{"formula": "(331) PbPd₂Sc surface", "sg": "No. 225", "xc": "r2SCAN+rVV10", "γ_surf [J m⁻²]": 1.44}
{"formula": "Gd₃Ni", "sg": "No. 62", "xc": "DFT (r2SCAN)", "ρ_calc [g cm⁻³]": 8.07, "energy relative to competing phases [meV atom⁻¹]": 0, "cohesive energy Ec [eV per atom]": 4.34, "DOS(EF) [per eV per atom]": 1.02}
{"formula": "(101̄4) HfN₂Ti surface", "sg": "No. 166", "xc": "DFT (r2SCAN)", "WF [eV]": 2.35}
{"formula": "CdRh2S4", "sg": "Fd-3m", "xc": "r2SCAN+rVV10", "ΔEf [eV per atom]": -0.68}